We ran MACE-MPA-0 (machine-learned potential) on Cd4SnSiO8 (P2/m) and found that its Hill shear modulus is 45.42 GPa, its aggregate Young's modulus Y (VRH) is 122.9 GPa, its Poisson's ratio (Voigt–Reuss–Hill average) is 0.353, its longitudinal wave velocity of the polycrystalline aggregate is 5.348 km/s, its transverse elastic wave velocity in the polycrystal is 2.550 km/s and its Debye temperature Θ<sub>D</sub> from the average sound velocity is 369.9 K.